Simulation summary

Q: What does PET-OMat-S+D3(BJ) (machine-learned potential) give for barium dicarbide (BaC2) in C2/c, #15?
A: The volume is 23.3 Å³ per atom.

Q: What does HSE06 give for CaLaTi2O6 (calcium lanthanum titanium oxide) in R32, #155?
A: The density of states within about 0.4 eV of the Fermi level is 0.235 states/eV per atom.